Calculated properties

(10-10)-oriented TaW4Mo surface (space group P-3m1), 11.7 Å thick by EAM (force field) → surface formation energy 2.89 J/m2
Cs4CaF5 (space group I4/m) by GGA-PBEsol → compression modulus 15 GPa